Calculated properties

BaSrPtGa [R3m] was studied in OFR2, where its density of electronic states g(E) within roughly 0.2 eV on either side of the Fermi level equals 1.008 states/eV per atom and its avg. Fermi velocity v_F equals 2.841 10⁵ m/s.